Calculated properties

| crystal | space group | case | method | remark | result |
|---|---|---|---|---|---|
| TiPd<sub>2</sub>Sn | I4/mmm, No. 139 | - | DFT (r2SCAN) | - | heat of formation -0.62 eV per atom |
| K2CdCl4 | C2/m | (100) surface, 11.5 Å film | HISS | - | calculated E<sub>g</sub>^dir 5.963 eV |
| SrScCuSSe<sub>2</sub> | Cmcm, No. 63 | - | PET-MAD-S 1.6 (machine-learned potential) | - | heat of formation -1.78 eV per atom |
| Co3B | Pnma | - | PBEsol+DMFT | - | largest persistent d-electron local moment in the paramagnet 0.532 μ_B; maximum instantaneous local moment of a d shell 1.527 μ_B; quasiparticle mass enhancement 1/Z 1.869 |
| SrMgAuAg | R3m, No. 160 | - | PET-OMAD-S (machine-learned potential) | - | G<sub>Hill</sub> 22.46 GPa; Young's modulus (Voigt–Reuss–Hill average) 56.99 GPa; stiffness matrix element C11 89.16 GPa; stiffness matrix element C12 38.53 GPa; stiffness matrix element C13 18.73 GPa; stiffness matrix element C33 56.28 GPa |
| CoPtNi2 | I-4m2 | - | DFT (r2SCAN) | - | magnetic moment 0.98 μB/atom |
| ordered In<sub>0.2</sub>Ga<sub>0.8</sub>Sb (100) | I-4, No. 82 | 14.7 Å thick film | HISS+SOC | - | IP 5.03 eV |
| ordered CaSe<sub>0.8</sub>Te<sub>0.2</sub> | I4/m, No. 87 | point defect H<sub>i</sub>[0], 30-atom supercell, referenced to the pure elements | DFT-PBEsol | - | formation enthalpy 1.70 eV |
| TiMoN (110) | I4<sub>1</sub>md, No. 109 | 5.9 Å thick film | DFT (r2SCAN) | - | E<sub>surf</sub> 2.84 J/m^2 |
| Al<sub>8</sub>P<sub>2</sub>As<sub>3</sub>Sb<sub>3</sub> | Cm, No. 8 | point defect v<sub>Al</sub>[0] (site 1 of 8), 32-atom supercell, referenced to the pure elements | AM05 | doubtful: it includes the strain energy of another functional's geometry | formation enthalpy 2.55 eV |
| PbCdSn3Te5 | Cm | - | PET-OMat-S (machine-learned potential) | - | mean atomic volume 32.6 Å³/atom |
| Ca<sub>4</sub>Al<sub>2</sub>N (110) | I4<sub>1</sub>/amd, No. 141 | 6.8 Å thick film | hybrid DFT (HSE06) | doubtful: it includes the strain energy of another functional's geometry | E<sub>surf</sub> 0.93 J/m^2 |
| Ca<sub>3</sub>RhCu | Pmmn, No. 59 | - | r2SCAN+SOC | doubtful: it includes the strain energy of another functional's geometry | heat of formation -0.22 eV per atom |
| monoclinic AlNbO<sub>4</sub> | - | point defect Cd<sub>Nb</sub>, 25% Cd doping | DD-r2SCANH | - | calculated HOMO-LUMO gap 3.373 eV; net magnetic moment of the simulation cell (spin only) 3 μ_B; max. atomic spin moment m<sub>s</sub> 0.940 μ_B |
| Ni<sub>6</sub>HfGe<sub>4</sub> | P-6m2, No. 187 | - | vdW-DF-cx | - | electronic DOS in a window of about ±0.4 eV centered on the Fermi energy 0.506 states/eV per atom |
| AgAs2 | P21/c | (001) surface, 3.9 Å film | r2SCAN+D3(BJ) | - | E<sub>surf</sub> 0.74 J/m^2 |
| LaScPt<sub>2</sub>Ge<sub>2</sub> (11-20) | P-3m1, No. 164 | 8.7 Å thick film | PET-OMAD-S (machine-learned potential) | - | E<sub>surf</sub> 1.42 J/m^2 |
| Cd<sub>2</sub>HgZnS<sub>4</sub> | Pm, No. 6 | - | hybrid DFT (HSE06) | doubtful: it includes the strain energy of another functional's geometry | heat of formation -0.65 eV per atom |
| TlAsTe<sub>2</sub> (11-20) | R3m, No. 160 | 6.2 Å thick film | DFT (r2SCAN) | - | IP 4.91 eV |
| WAl4 | P1 | Pb substituting for W (11-fold site), 1 in 6 | v2-sregTM | - | electronic DOS in a window of about ±0.4 eV centered on the Fermi energy 0.296 states/eV per atom |
| BaBiCuS<sub>3</sub> | Cmcm, No. 63 | - | DFT (LDA) | - | calculated band gap 1.47 eV |
| SrAg4Zn | P-6m2 | - | DFT (r2SCAN) | - | cell parameter a 5.764 Å; c-axis lattice parameter 4.398 Å; density ρ 7.669 g/cm3; mean nearest-neighbour distance 2.844 Å; mean Sr–neighbor distance (18 nearest neighbors) 3.526 Å |
| RhPoBr | - | neutral Br vacancy in a sheet, 36-atom cell | hybrid DFT (HSE06) | - | electron affinity 4.07 eV |
| Pt<sub>7</sub>Ni<sub>2</sub> | P-31m, No. 162 | - | PET-OMat-S (machine-learned potential) | - | stiffness matrix element C44 58.18 GPa; ν (Hill average) 0.367; longitudinal acoustic velocity (polycrystalline average) 4.099 km s⁻¹; shear sound speed (polycrystalline) 1.877 km s⁻¹; Debye characteristic temperature from elastic data 257.1 K |